DFT results

anatase-type SnO2, at a pressure of 9 GPa by PBEsol (remark: doubtful) => m_h* (harmonic average over directions) 2.534 m_0